Simulation summary

1. AlIr [Pm$\bar{3}$m], bismuth diffusion via vacancies, Al-site substitutional–vacancy pair, vacancy also on the Al site: r2SCAN Bader charge of Bi in the lowest-energy configuration 0.78 e, m_Bi, lowest-energy state 0 Bohr magnetons, relaxation volume in the lowest-energy state 6.7 Å^3, shortest Bi–Ir interatomic distance in the most stable configuration 2.64 Å, shortest Bi–Al interatomic distance in the most stable configuration 3.06 Å